First-principles data

crystal & symmetry & case & method & remark & result \\
\hline
Ge2 Si4 Ta2 Ti1 & C222 & - & HSE & doubtful: it includes the strain energy of another functional's geometry & formation energy from the elements -0.48 eV per atom \\
As1 Cs2 F6 Rb1 & Fm-3m & - & PET-MAD-S 1.6 (machine-learned potential) & - & formation energy from the elements -2.70 eV per atom \\
Br8 Sn1 Zr1 & P2 & - & r2SCAN+D3(BJ) & without LO-TO splitting & maximum zone-center phonon frequency (no LO-TO splitting) 284 cm⁻¹ \\
In2Al3N3P2 & R3m & - & r²SCAN & - & density of states N(E) averaged over approximately E_F ± 0.2 eV 0.063 states/eV per atom \\
Al1 K1 S2 & R-3m & - & GGA-PBEsol & - & K_0 59 GPa \\
Cd1 N2 Si1 & I-4m2 & - & TM & - & density of states N(E) averaged over approximately E_F ± 0.2 eV 0.131 states/eV per atom \\
ScHfTaO6 & P42nm & +4.5% uniaxial strain along [100] & LDA & - & calculated smallest valence-to-conduction band gap at the same k-point 3.388 eV \\
GaAl3Sb3As & Pmm2 & -0.75% biaxial strain in the (100) plane & GGA-PBEsol & - & wavenumber of the lowest-lying optical phonon at the Brillouin zone centre (negative if imaginary) 55.56 cm⁻¹ \\
At8 Cd3 Mg1 & I-42m & - & LDA & - & electron effective mass m* 0.13 mₑ \\
D022 VPd3 & I4/mmm & - & vdW-DF2 & - & magnetic moment per atom 0.23 μB per atom \\
Cd2 F1 N1 & I41/amd & - & GGA-PBEsol & - & average volume per atom 14.5 Å^3/atom \\
SiGe & P-6m2 & +0.5% biaxial strain in the (0001) plane & OFR2 & - & calculated smallest valence-to-conduction band gap at the same k-point 0.609 eV \\